Simulation summary

1. Ga₅Al (space group P2₁/m, #11): r2SCAN states at the Fermi level per eV per atom of its element (Ga 4s) 0.086, states at the Fermi level per eV per atom of its element (Ga 4p) 0.23, states at the Fermi level per eV per atom of its element (Al 3p) 0.20
2. Sc₄Ir₂Ga (space group R-3m, #166): r2SCAN nearest neighbours (Sc–Ir) 2.70 Å, nearest neighbours (Sc–Ga) 2.86 Å
3. PbInPuBr6 (space group P-31c): r2SCAN+U sizes of spin moments (with spin-orbit coupling, Pu) 4.65 μB, net spin moment (with spin-orbit coupling) 4.86 μB per formula unit
4. Cs₃Cr₂I₉ (space group P6₃/mmc, #194): r2SCAN+U+rVV10 field gradient Vzz (Cr) -0.10 ×10²¹ V/m², field gradient's asymmetry (Cr) 0.24, quadrupole coupling size (Cr) 0.361 MHz, highest NQR line (Cr) 0.182 MHz
5. Mn₅Al (space group Cmmm, #65): r2SCAN electrons per atom (filled shells, Mn 3d) 5.7, band centre from the Fermi level (filled shells, Mn 3d) -2.78 eV, electrons per atom (filled shells, Al 3p) 2.8, band centre from the Fermi level (filled shells, Al 3p) -3.29 eV
6. C₁₀H₁₁N₃OS (space group P-1, #2): r2SCAN+rVV10 mean electron mass 6.30 electron masses
7. Ba₃SrSi₈O₈N₈ (space group P1, #1): r2SCAN electrons per atom (filled shells, N 2p) 4.6, band centre from the valence band top (filled shells, N 2p) -3.52 eV
8. Ag₂In (space group I4/mmm, #139): r2SCAN absorption of a small sphere in water (400 to 700 nm) 15 μm²/μm³, absorption of a small sphere in water (700 to 1350 nm) 2.5 μm²/μm³
9. Ir₂ZrAl (space group I4/mmm, #139): r2SCAN plasma frequency 5.15 eV, rms Fermi velocity 8.95 ×10⁵ m/s, resistivity times mean free path 16.8 ×10⁻¹⁶ Ω m², lowest plasma frequency 1.29 eV, highest plasma frequency 8.74 eV, resistivity times mean free path along best axis 5.88 ×10⁻¹⁶ Ω m²
10. RbLiUBr₅ (space group C2/c, #15): r2SCAN+U effective density of valence states at 300 K 7.4e+20 per cm³, distance to the next valence band of its spin 0.00 eV, distance to the valence top of the other spin 2.39 eV
11. NaNd2RuO6 (space group P21/c): r2SCAN electron density of states mass 4.7 m_e, effective density of conduction states at 300 K 2.5e+20 per cm³, distance to the next conduction band of its spin 0.08 eV, hole mass 5.5 m_e, hole density of states mass 5.5 m_e, effective density of valence states at 300 K 3.2e+20 per cm³
12. CsLiCoI4 (space group P21/m): r2SCAN+U+rVV10 nearest neighbours (Co–I) 2.58 Å, nearest neighbours (Li–I) 2.74 Å, nearest neighbours (Cs–I) 3.76 Å
13. CaAgAu₂Ga₂ (space group P-3m1, #164): r2SCAN nearest neighbours (Au–Ga) 2.58 Å, nearest neighbours (Ag–Ga) 2.93 Å, nearest neighbours (Ca–Au) 3.23 Å
14. Pt₃Sn₂Sb (space group Cmcm, #63): r2SCAN permittivity at 633 nm (ε1) -7.6, permittivity at 633 nm (ε2) 16
15. SrCaAl (space group C2/m, #12): r2SCAN field gradient Vzz (Sr) 3.41 ×10²¹ V/m², field gradient's asymmetry (Sr) 0.87, quadrupole coupling size (Sr) 25.1 MHz, highest NQR line (Sr) 3.91 MHz, field gradient Vzz (Ca) 2.64 ×10²¹ V/m², field gradient's asymmetry (Ca) 0.62
16. Ni2PdCu (space group P4/mmm): r2SCAN shear modulus 74.8 GPa, Young's modulus 198 GPa, Poisson ratio 0.32, density 9.99 g/cm³, hydrostatic bulk modulus 188 GPa, universal anisotropy index 1.1
17. Ag2BeCl4 (space group I-42m): r2SCAN + SOC valence spin splitting 18 meV, valence spin splitting coefficient α 0.28 eV Å, conduction spin splitting 0.00 meV
18. Sc₂Rh₅Sb (space group Pbam, #55): r2SCAN absorption of a small sphere in water (400 to 700 nm) 11 μm²/μm³, absorption of a small sphere in water (700 to 1350 nm) 4.2 μm²/μm³
19. Ca₃Bi₅ (space group I-4m2, #119): r2SCAN+rVV10 states at the Fermi level per eV per atom of its element (Ca 3d) 0.28, states at the Fermi level per eV per atom of its element (Bi 6s) 0.028, states at the Fermi level per eV per atom of its element (Bi 6p) 0.44
20. Sc4AsO2 (space group Cccm): r2SCAN nearest neighbours (Sc–O) 2.05 Å, nearest neighbours (Sc–As) 2.86 Å
21. V6SiP (space group Pm-3): r2SCAN shear modulus 104 GPa, Young's modulus 268 GPa, Poisson ratio 0.29, density 6.06 g/cm³, hydrostatic bulk modulus 215 GPa, universal anisotropy index 0.01
22. AcH₂Br (space group P-3m1, #164): r2SCAN+rVV10 mean Bader basin volume (Ac) 23.6 Å³, mean Bader basin volume (H) 10.1 Å³, mean Bader basin volume (Br) 38.3 Å³
23. Li₄MnNb₂WO₁₂ (space group P1, #1): r2SCAN+U nearest neighbours (W–O) 1.81 Å, nearest neighbours (Nb–O) 1.86 Å, nearest neighbours (Mn–O) 1.90 Å, nearest neighbours (Li–O) 1.94 Å
24. Ba₆AuAs₂ (space group C2/m, #12): r2SCAN+rVV10 states at Fermi level with spin-orbit coupling 0.43 per eV per atom
25. CaLa₂Cu₄Si₄ (space group Immm, #71): r2SCAN quadrupole coupling size (La) 26.2 MHz, highest NQR line (La) 5.62 MHz
26. Cs₂BiWO₄(PO₄) (space group Ibca, #73): r2SCAN electrons per atom (filled shells, Cs 5p) 5.9, band centre from the valence band top (filled shells, Cs 5p) -6.25 eV, electrons per atom (filled shells, Bi 6s) 1.9, band centre from the valence band top (filled shells, Bi 6s) -7.58 eV, electrons per atom (filled shells, Bi 6p) 1.2, band centre from the valence band top (filled shells, Bi 6p) -3.99 eV
27. YbPd₂Si₂ (space group I4/mmm, #139): r2SCAN states at the Fermi level per eV per atom of its element (Yb 5d) 0.48, states at the Fermi level per eV per atom of its element (Yb 4f) 2.69, states at the Fermi level per eV per atom of its element (Pd 4d) 0.34, states at the Fermi level per eV per atom of its element (Si 3p) 0.38
28. La8Sn5As (space group I-4): r2SCAN electrons per atom (filled shells, La 5d) 2.0, band centre from the Fermi level (filled shells, La 5d) -1.94 eV, electrons per atom (filled shells, La 4f) 0.1, band centre from the Fermi level (filled shells, La 4f) -1.36 eV, electrons per atom (filled shells, Sn 5s) 1.4, band centre from the Fermi level (filled shells, Sn 5s) -6.98 eV
29. YZrRh₂ (space group P4/mmm, #123): r2SCAN shear modulus 37.9 GPa, Young's modulus 104 GPa, Poisson ratio 0.37, density 8.47 g/cm³, hydrostatic bulk modulus 137 GPa, universal anisotropy index 0.01
30. Rb₃TlMn₂Br₉ (space group P-3m1, #164): r2SCAN+U+rVV10 largest spin moment within a sphere 4.44 μB
31. Au5In2 (space group C2/m): r2SCAN permittivity at 633 nm (ε1) -22, permittivity at 633 nm (ε2) 19
32. Cu5AuGa2 (space group I4/mmm): r2SCAN energy of formation -0.07 eV per atom